Computed values

| Formula | Symmetry | Case | Functional | e²qQ/h for ⁶⁹Ga [MHz] | net unpaired spin inside the atomic Voronoi polyhedron [electrons] |
|---|---|---|---|---|---|
| wurtzite GaN | P63mc | Sb on Ga's site, charge +1, spin 1/2, about C3v symmetry, nucleus: Ga with 4 N at 1.94 to 1.98 Å, 7.34 Å from the atom with the most spin | DD-PBE0 on HSE06 geometries | 8.84 | 0.001 |